| crystal | space group | functional | BSE-calculated cross-section σ at the first peak of the nitrogen K-edge NEXAFS spectrum [Mb] |
|---|---|---|---|
| (NO)(PF6) | Cm | the Bethe-Salpeter equation for an X-ray absorption spectrum (on r2SCAN's bands) | 17.18 |
| (NF3)(CF4) | Pc | the Bethe-Salpeter equation for an X-ray absorption spectrum (on r2SCAN's bands) | 24.47 |